First-principles data

BN (F-43m), vacancy of B, charge -1, spin 1, about Cs symmetry, nucleus: B with 4 N at 1.49 to 1.58 Å, 3.06 Å from the atom with the most spin
functional: DFT-HSE06
remark: in a test radical the isotropic part was over 25% off the all-electron value
boron-11 hyperfine tensor eigenvalue closest to zero: -4.53 MHz
boron-11 HFC principal value (second largest in magnitude): -6.77 MHz
largest-magnitude principal value of A(¹¹B): -7.32 MHz
core spin-polarisation contribution to the ¹¹B Fermi contact term: 0.69 MHz

amorphous InGaZnO_x (In/Ga/Zn molar ratio 5/1/3), O atom (bonded to 1 In, 1 Ga and 1 Zn at 1.96 to 2.04 Å), defect-free quenched configuration #3
functional: LAK on r2SCAN geometries
remark: such values missed their lab check; a learned potential made the glass
¹⁷O quadrupole coupling constant (C_Q): 4.46 MHz

splitting of a free TeCl(NH$_2$) molecule into neutral Te(NH$_2$) and Cl fragments
functional: PBE0-D3(BJ)//ωB97X-D3(BJ)
remark: not checked against measurements
D_0: 2.79 eV

isolated neutral N–Ne diatomic system, lowest electronic state found, positive when Ne carries the partial positive charge
functional: scalar-relativistic r2SCAN
dipole at 2.2 Å internuclear separation: 0.23 D
dipole at 2.4 Å internuclear separation: 0.12 D
dipole at 2.6 Å internuclear separation: 0.06 D

clean W(110) surface, bis(ethylcyclopentadienyl)ruthenium adsorbed on a full inhibitor layer of 3-hexyne (bound by hexyne → C6H9* + ½ H2; 3.4 per nm²), less one molecule per cell,, surface cell area 1.48 nm²
functional: transition-state theory on r2SCAN+rVV10
remark: not checked against measurements; with estimated vibrations
activation energy for molecular desorption from the Arrhenius equation at 250 °C: 0.78 eV
log10 of the frequency factor for molecular desorption in s⁻¹ at 250 °C: 18.2
log10 of the rate coefficient for molecular desorption in s⁻¹ at 150 °C: 8.9
log10 of the rate coefficient for molecular desorption in s⁻¹ at 250 °C: 10.7
log10 of the rate coefficient for molecular desorption in s⁻¹ at 350 °C: 11.9

monoclinic HfO$_2$ (P21/c), coherent with the (101) plane of the polar phase at +1% biaxial strain, in its own most stable orientation
functional: r2SCAN+rVV10
remark: the monoclinic phase is strongly distorted
CN_eff(Hf): 5.8
d$_{mean}$(Hf), bond length: 2.091 angstrom
CN_eff(O): 2.9
d$_{mean}$(O), bond length: 2.092 angstrom

rocksalt LuS (Fm-3m)
functional: r2SCAN + Boltzmann transport
remark: this method missed its lab check; the phonons aren't converged; the mean free path is too short for Boltzmann transport to be reliable
phonon-limited electrical resistivity at 295 K: 26.2 micro-ohm cm
phonon-limited electrical resistivity at 373 K: 33.4 micro-ohm cm
phonon-limited electrical resistivity at 673 K: 59.6 micro-ohm cm

freestanding (001)-oriented tetragonal ZrO$_2$ (P42/nmc) thin film with a thickness of 7 cation layers, Miller indices referred to a 3.6 × 3.6 × 5.2 Å cell, clean surface
functional: r2SCAN+rVV10
remark: not checked against measurements; the k-mesh can miss a band edge
ionisation energy (mean of both faces): 7.60 eV
depth of the conduction band minimum below the vacuum level, averaged over both faces: 3.70 eV
calculated E$_g$ (counting any surface states): 3.90 eV

gaseous SbH2Et, name: ethyldihydridoantimony
functional: B2GP-PLYP-D3(BJ)//ωB97X-D3(BJ)
remark: not checked against measurements; the ion is at best metastable
AEA: -0.76 eV
anion VDE: 0.25 eV

Ga(NMe2)3 adsorbed on hydroxylated α-Al2O3(0001), with 15.3 bridging OH per nm², molecularly adsorbed at 0.73 per nm²
functional: RPBE-D3//r2SCAN+rVV10
remark: not checked against measurements; counts from the monomer, though the vapour can be largely dimers
adsorption energy, negative when adsorption is favourable: -1.55 eV

tetragonal rutile SnO$_2$, Fe replacing Sn, charge -1, spin 5/2, about D2h symmetry, nucleus: Sn with 6 O at 2.05 to 2.07 Å, 4.76 Å from the atom with the most spin, mean of 4 alike
functional: DFT-HSE06
remark: the isotropic part lacks core polarization
isotropic ¹¹⁹Sn hyperfine coupling constant A$_{iso}$: 0.65 MHz
axial hyperfine parameter b(¹¹⁹Sn) in A∥ = a + 2b: -0.25 MHz

N vacancy with added O near the interface of pseudomorphic Al0.25Ga0.75N on GaN(0001), 1.6 Å into the GaN from its (0001) gallium-face interface with Al$_{0.25}$Ga$_{0.75}$N (interface 1)
functional: HISS
remark: one site in one model; shallow levels aren't counted
charge state with the lowest formation energy at every Fermi level in the GaN gap: 1 e

bare Ru(0001) surface, ordered monolayer of the thiol C8H18S (R-SH → RS* + ½ H2, R = octyl), 1-molecule cell, 5.29 molecules/nm²
functional: BEEF-vdW on rev-vdW-DF2 geometries
remark: this kind of calculation missed its lab check; such changes were mostly too negative
work function shift ΔΦ on coating: -2.26 eV

CH$_2$CCH* + O* → CH$_2$CC* + OH* on Mo(111)
functional: rev-vdW-DF2
remark: this method missed its lab check
E$_{act}$ vs. separately adsorbed reactants: 1.35 eV

reaction Ru(acac)3(g) + 2 SiH3Cl(g) → RuSi(s) + 3 CH3CHO(g) + 2 CH3CCH(g) + SiCl2(g) + 3 CO(g) + 7/2 H2(g), acac: acetylacetonate
functional: rev-vdW-DF2
remark: this method missed its lab check, putting depositions too far uphill
electronic contribution to the reaction energy: 8.43 eV
free energy of reaction, ΔG$_r$, at 200 °C and a partial pressure of 1 bar for each gas: 0.42 eV
free energy of reaction, ΔG$_r$, at 300 °C and a partial pressure of 1 bar for each gas: -1.06 eV
free energy of reaction, ΔG$_r$, at 400 °C and a partial pressure of 1 bar for each gas: -2.53 eV

single Ta atom on freestanding pristine monolayer 1H-WSe$_2$
functional: RPBE on r2SCAN+rVV10 geometries
remark: not checked against measurements; the highest hop lies on one face, not in the crossing; assumes that the spin changes freely; a lower state that displaces an atom of the sheet isn't counted
penetration barrier through the sheet from the most stable site: 1.08 eV